DFT results

Ti in P63/mmc, hexagonal, La diffusion by exchange with a vacancy, substituting for Ti, as a complex with a vacant Ti site by optB86b-vdW on r²SCAN geometries (remark: not checked against measurements) → migration barrier (within the (001) plane) 1.19 eV, upper bound on the migration barrier (in all three dimensions) 1.25 eV, top of the highest hop in which the guest moves (above the lowest guest-vacancy pair) 1.19 eV, solute-vacancy binding energy (positive if they attract) 1.11 eV
VN in P-6m2, Sn migration by the interstitial mechanism by DFT-r2SCAN (remark: not checked against measurements) → migration barrier (within the (001) plane) 2.09 eV, solution energy at the highest saddle (against bulk Sn) 17.91 eV
vanadium nitride (V2N) in P-31m, trigonal, Pt diffusion by exchange with a vacancy, substituting for V, as a complex with a vacant V site by DFT-r2SCAN (remark: not checked against measurements; activation energies built on it missed their lab check) → migration barrier (within the (001) plane) 2.57 eV, upper bound on the migration barrier (in all three dimensions) 2.72 eV, top of the highest hop in which the guest moves (above the lowest guest-vacancy pair) 1.31 eV
TiSi in Pnma, Ir migration by the vacancy mechanism, on Ti's site, paired with a vacancy of Ti, axes b < c < a by optB86b-vdW on r²SCAN geometries (remark: not checked against measurements; activation energies built on it missed their lab check) → migration barrier (along [010]) 3.21 eV, upper bound on the migration barrier (in all three dimensions) 3.67 eV
TaN in P-6m2, Re migration by the interstitial mechanism by optB86b-vdW on r²SCAN geometries (remark: not checked against measurements) → migration barrier (within the (001) plane) 1.23 eV, migration barrier (in all three dimensions) 2.89 eV, solution energy at the highest saddle (against bulk Re) 14.77 eV
diffusion of the pair of substitutional C and a vacancy on N sites along the Σ5 (210)[001] symmetric tilt grain boundary in rock-salt TiN by DFT-r2SCAN (remark: not checked against measurements) → migration barrier (along [001]) 3.27 eV, migration barrier (along [1-20]) 3.52 eV, migration barrier in the easiest direction minus the bulk's -1.28 eV, migration barrier in the easiest direction minus the bulk's, plus the segregation energy -1.33 eV
Ti2AlN in P63/mmc, Mn migration by the interstitial mechanism by PBEsol on r²SCAN geometries (remark: not checked against measurements) → migration barrier (within the (001) plane) 0.26 eV, solution energy at the highest saddle (against bulk Mn) 2.81 eV
diffusion of the interstitial F in bulk RuAl by DFT-r2SCAN (remark: this method missed its lab check) → migration barrier 0.12 eV
cubic BAs, K_i migration, path: the lowest for long-range travel, charge +1 by DFT-r2SCAN (remark: not checked against measurements) → migration barrier 1.28 eV, migration volume (positive if pressure raises the barrier) 1.0 Å³, slope of the migration barrier with tensile biaxial strain in the (001) plane (minimum over orientations) -31 meV/%, slope of the migration barrier with tensile biaxial strain in the (001) plane (maximum over orientations) 22 meV/%, slope of the migration barrier with tensile strain under uniaxial stress along [110] (minimum over orientations) -132 meV/%, slope of the migration barrier with tensile strain under uniaxial stress along [110] (maximum over orientations) 102 meV/%
cubic Sc2O3, Sn_i migration, path: the lowest for long-range travel, charge +4 by DFT-HSE06 (remark: not checked against measurements) → migration barrier 2.49 eV
niobium carbide (NbC) in Fm-3m, cubic, Pt diffusion by exchange with a vacancy, substituting for Nb, as a complex with a vacant Nb site by RPBE on r²SCAN geometries (remark: not checked against measurements; the ideal crystal is unstable in this method; activation energies built on it missed their lab check) → migration barrier (in all three dimensions) 3.52 eV, top of the highest hop in which the guest moves (above the lowest guest-vacancy pair) 3.52 eV
tungsten nitride (WN) in Pm-3m, cubic, Cr_i migration by RPBE on r²SCAN geometries (remark: not checked against measurements) → migration barrier (in all three dimensions) 5.71 eV, solution energy at the highest saddle (against bulk Cr) 5.37 eV
tantalum silicide (TaSi2) in P6222, hexagonal, vanadium diffusion by exchange with a vacancy, substituting for Ta, as a complex with a vacant Ta site by PBEsol on r²SCAN geometries (remark: not checked against measurements; an upper bound; activation energies built on it missed their lab check) → migration barrier (in all three dimensions) 5.59 eV, top of the highest hop in which the guest moves (above the lowest guest-vacancy pair) 5.33 eV
molybdenum carbide (MoC) in P-6m2, hexagonal, Fe diffusion by exchange with a vacancy, substituting for C, as a complex with a vacant C site by PBEsol on r²SCAN geometries (remark: not checked against measurements; a lower path may be missing; activation energies built on it missed their lab check) → migration barrier (within the (001) plane) 2.62 eV, upper bound on the migration barrier (in all three dimensions) 4.54 eV, top of the highest hop in which the guest moves (above the lowest guest-vacancy pair) 2.46 eV
TiTaN2 in I41/amd, Rh migration by the interstitial mechanism, an ordered alloy by RPBE on r²SCAN geometries (remark: not checked against measurements) → migration barrier (along [100]) 0.84 eV, migration barrier (in all three dimensions) 0.98 eV, solution energy at the highest saddle (against bulk Rh) 8.19 eV
Cu2O in Pn-3m, S migration by the interstitial mechanism, path: the lowest for long-range travel, charge 0 by DFT-PBEsol (remark: an unconfirmed saddle; not checked against measurements) → migration barrier 0.58 eV
diffusion of the interstitial H along the coincidence interface of B20 CoSi(001) with Ti-terminated TiN(111), surface cell ratio 6:15, misorientation 0°, ε1 = 1.5% and ε2 = -2.4% in TiN by RPBE (remark: the same calculation in r2SCAN missed its lab check; an idealized interface; not relaxed in its magnetic state; the interface was relaxed in a higher electronic state) → migration barrier (along [100]) 0.77 eV, migration barrier (along [010]) 0.86 eV, migration barrier in the easiest direction minus the bulk's -0.08 eV, migration barrier in the easiest direction minus the bulk's, plus the segregation energy -1.17 eV
IrSi in Pnma, Sn migration by the vacancy mechanism, on Si's site, paired with a vacancy of Si, axes b < a < c by DFT-r2SCAN (remark: not checked against measurements; an upper bound; activation energies built on it missed their lab check) → migration barrier (along [010]) 1.49 eV, upper bound on the migration barrier (in all three dimensions) 2.85 eV, top of the highest hop in which the guest moves (above the lowest guest-vacancy pair) 1.02 eV
migration of F interstitials along the (131) twin boundary in TiSi2 with the C54 structure, taking a as the shortest and c as the longest cell axis by DFT-PBEsol (remark: not checked against measurements) → migration barrier (along [10-1]) 1.08 eV, migration barrier (in the plane, perpendicular to [10-1]) 1.29 eV
diffusion of the pair of substitutional Ti and a vacancy on Al sites in bulk CsCl-type IrAl by DFT-PBEsol (remark: not checked against measurements) → migration barrier 3.59 eV
CaF2 in Fm-3m, Ar migration by the interstitial mechanism, path: the lowest for long-range travel, charge 0 by DFT-HSE06 (remark: not checked against measurements) → migration barrier 1.01 eV, migration volume (positive if pressure raises the barrier) 3.6 Å³, slope of the migration barrier with tensile biaxial strain in the (001) plane (minimum over orientations) -36 meV/%, slope of the migration barrier with tensile biaxial strain in the (001) plane (maximum over orientations) -24 meV/%, slope of the migration barrier with tensile strain under uniaxial stress along [110] (minimum over orientations) -60 meV/%, slope of the migration barrier with tensile strain under uniaxial stress along [110] (maximum over orientations) 48 meV/%
tantalum nitride (Ta4N3) in I4/mmm, tetragonal, Na_i migration, rock-salt (B1) derivative with ordered vacancies by DFT-r2SCAN (remark: not checked against measurements; the ideal crystal is unstable in this method) → migration barrier (within the (001) plane) 2.02 eV, migration barrier (in all three dimensions) 2.79 eV, solution energy at the highest saddle (against bulk Na) 10.78 eV
W in Pm-3n, cubic, Ir_i migration by DFT-r2SCAN (remark: not checked against measurements; activation energies built on it missed their lab check) → migration barrier (in all three dimensions) 0.51 eV
Ni2Al3 in P-3m1, Mn migration by the vacancy mechanism, on Al's site, paired with a vacancy of Al by optB86b-vdW on r²SCAN geometries (remark: not checked against measurements; an upper bound; activation energies built on it missed their lab check) → migration barrier (within the (001) plane) 0.69 eV, upper bound on the migration barrier (in all three dimensions) 1.02 eV, top of the highest hop in which the guest moves (above the lowest guest-vacancy pair) 0.69 eV
NbB2 in P6/mmm, Sb migration by the vacancy mechanism, on Nb's site, paired with a vacancy of Nb by RPBE on r²SCAN geometries (remark: not checked against measurements; activation energies built on it missed their lab check) → migration barrier (within the (001) plane) 5.14 eV, upper bound on the migration barrier (in all three dimensions) 7.54 eV, top of the highest hop in which the guest moves (above the lowest guest-vacancy pair) 1.74 eV
diffusion of the pair of substitutional P and a vacancy on Cu sites along the Σ5 (310)[001] symmetric tilt grain boundary in θ-CuAl2 by DFT-PBEsol (remark: not checked against measurements; a lower path may exist) → migration barrier (along [001]) 1.34 eV
CoSi2 in Fm-3m, La migration by the vacancy mechanism, on Si's site, paired with a vacancy of Si by optB86b-vdW on r²SCAN geometries (remark: not checked against measurements; a structure wasn't relaxed in its final electronic state; an upper bound; activation energies built on it missed their lab check) → migration barrier (in all three dimensions) 3.50 eV
zinc-blende ZnS in F-43m, cubic, diffusion of Zn-site Cu via Zn vacancies, path: the lowest for long-range travel, charge -2 by DFT-r2SCAN (remark: not checked against measurements) → migration barrier 1.29 eV, migration volume (positive if pressure raises the barrier) -3.2 Å³, slope of the migration barrier with tensile biaxial strain in the (001) plane (minimum over orientations) -8 meV/%, slope of the migration barrier with tensile biaxial strain in the (001) plane (maximum over orientations) 53 meV/%, slope of the migration barrier with tensile strain under uniaxial stress along [110] (minimum over orientations) -20 meV/%, slope of the migration barrier with tensile strain under uniaxial stress along [110] (maximum over orientations) 33 meV/%
NiSi2 in Fm-3m, W migration by the interstitial mechanism by DFT-r2SCAN (remark: not checked against measurements) → migration barrier (in all three dimensions) 5.53 eV, solution energy at the highest saddle (against bulk W) 6.67 eV
Zr in P63/mmc, Pd migration by the vacancy mechanism, on Zr's site, paired with a vacancy of Zr by DFT-r2SCAN (remark: not checked against measurements) → migration barrier (within the (001) plane) 0.86 eV, upper bound on the migration barrier (in all three dimensions) 0.88 eV, top of the highest hop in which the guest moves (above the lowest guest-vacancy pair) 0.86 eV, solute-vacancy binding energy (positive if they attract) 0.14 eV
titanium aluminum nitride (TiAlN2) in I41/amd, tetragonal, Mg_i migration, ordered phase of the alloy by RPBE on r²SCAN geometries (remark: not checked against measurements; a lower, disordered structure isn't counted) → migration barrier (along [001]) 1.53 eV, migration barrier (in all three dimensions) 1.53 eV, solution energy at the highest saddle (against bulk Mg) 9.46 eV, energy of the true interstitial above the lowest form, where it takes a host atom's site 1.24 eV, migration barrier as a true interstitial, never resting on a host atom's site 0.29 eV
tungsten silicide (WSi2) in I4/mmm, tetragonal, Re_i migration by RPBE on r²SCAN geometries (remark: not checked against measurements) → migration barrier (within the (001) plane) 1.32 eV, migration barrier (in all three dimensions) 1.90 eV